Compound & System & Method & Remark & ¹⁷O QCC (C_Q) [MHz] & Quadrupole asymmetry parameter η \\
\hline
a-InGaZnO$_4$ model prepared by cooling at 3 K/ps & O atom (bonded to 1 In, 1 Ga and 1 Zn; 2.92 Å from the defect) at interstitial H (charge -1; as H on metal; nearest metals In at 1.7 Å, Zn at 2.5 Å, Ga at 2.7 Å, Ga at 2.7 Å and Ga at 3.6 Å) & r²SCAN & such values missed their lab check; a learned potential made the glass; usually not the lowest form at this charge; includes a lasting rearrangement of the glass & 5.62 & 0.38 \\